DFT results

formula & space group & theory & result \\
\hline
F₆MoV & Fm3̄m, #225 & r²SCAN+U & nearest neighbours (V–F) 1.93 Å; nearest neighbours (Mo–F) 2.06 Å \\
LaNaO₆Te₂ & C2/c, #15 & DFT-r2SCAN & electrons per atom (filled shells, Te 5p) 1.9; band centre from the valence band top (filled shells, Te 5p) -4.65 eV; electrons per atom (filled shells, O 2p) 5.0; band centre from the valence band top (filled shells, O 2p) -3.00 eV \\